compound  symmetry  case  theory  remark  result
SnGeC<sub>14</sub>  P-42m  -  DFT-PBE  -  incompressibility 291 GPa
Na<sub>2</sub>Ti<sub>8</sub>CrO<sub>19</sub>  C2/m  -  DFT-r2SCAN  -  calculated band gap on the k-point mesh, which may exceed the true gap (0 if below 0.1 eV) 0.00 eV
AlB<sub>4</sub>P<sub>5</sub>  R3m  -  DFT-PBEsol  -  ΔE<sub>f</sub> -0.29 eV per atom
VWN<sub>2</sub>  Imm2  -1% uniaxial strain along [100]  DFT-r2SCAN  -  largest N–ligand distance in the first coordination shell 2.135 Å; average lateral strain 0.199 %
BST50  Fm-3m  -  WC  doubtful  directional harmonic mean hole mass ⟨1/m<sub>h</sub>*⟩⁻¹ 1.344 mₑ
GaAl<sub>4</sub>P<sub>5</sub>  Imm2  at 0.5 GPa  HSE06@PBE  -  calculated band-gap energy 2.27 eV
ZrTi<sub>3</sub>O<sub>8</sub>  C222  -3% uniaxial strain along [001]  DFT-PBEsol  doubtful  directional harmonic mean hole mass ⟨1/m<sub>h</sub>*⟩⁻¹ 2.489 mₑ
NaSnFe<sub>2</sub>F<sub>9</sub>  C2/c  -  PBE+U  -  magnetic moment per atom 0.00 μB per atom
Cd<sub>2</sub>GaTaAs<sub>4</sub>  Pmm2  -  DFT (LDA)  -  calculated band-gap energy 0.00 eV
Tl<sub>2</sub>ZnSiS<sub>4</sub>  C2/m  -  DFT-PBE  -  average distance from the Si site to its 6 nearest neighbors 2.367 Å
nickel oxide  Fm-3m  -1.6% biaxial strain in the (110) plane  DFT-PBE  not the ground state  magnetic moment per atom 0.87 μB per atom
nickeline (nickel arsenide)  P6<sub>3</sub>/mmc  at 2.5 GPa  DFT (LDA)  -  density of electronic states g(E) within roughly 0.2 eV on either side of the Fermi level 0.541 states/eV per atom; Fermi-surface average of v<sub>F</sub> 5.858 10⁵ m/s
Ga2SeS  -  sheet  DFT-PBE  doubtful  ionization potential (IP) 6.13 eV
FeCoF<sub>4</sub>  Cmmm  -  DFT-PBE  -  incompressibility 102 GPa
Ti2IrCo2Al  Amm2  +1.5% biaxial strain in the (100) plane, other dimensions held  DFT-PBEsol  -  density of electronic states g(E) within roughly 0.2 eV on either side of the Fermi level 0.750 states/eV per atom; E(ε) − E(0) 6.759 meV per atom; mean biaxial stress (tension positive) 5.805 GPa
Mg<sub>2</sub>OsH<sub>6</sub>  Fm-3m  -  DFT-PBEsol  without LO-TO splitting  highest phonon wavenumber at q = 0 (without LO–TO splitting) 2097 cm-1